Simulation summary

[r2SCAN meta-GGA] wurtzite gallium nitride (P63mc, No. 186), -1.5% [0001] uniaxial strain: strain energy E_s = 2.811 meV per atom, uniaxial stress (tension positive) = -5.066 GPa
[RPBE] tetragonal Li2Be2CS (P4mm, No. 99): conduction-band effective mass = 0.79 m_0
[SevenNet-0 (machine-learned potential)] Al3Sb2As (P3m1): mean atomic volume = 27.8 Å^3/atom
[GFN1-xTB (tight binding)] rock salt titanium nitride (Fm-3m, No. 225): Voigt–Reuss–Hill shear modulus = 103.6 GPa, polycrystalline Young's modulus (Hill) = 271.4 GPa, elastic stiffness constant C11 = 377.0 GPa, elastic stiffness constant C12 = 167.8 GPa, elastic stiffness constant C44 = 103.0 GPa, isotropic Poisson ratio (VRH) = 0.310 [expt.: shear modulus 192 GPa (cubic), Young's modulus 350 GPa, C11 625 GPa (cubic), C12 171 GPa (cubic), C44 170 GPa (cubic), Poisson's ratio 0.25]